Calculated properties

## HfRhCuSn (F4̄3m, No. 216)
r2SCAN results
average Bader charge of Hf: 1.60 e
average Bader charge of Rh: -1.35 e
average Bader charge of Cu: -0.29 e
average Bader charge of Sn: 0.05 e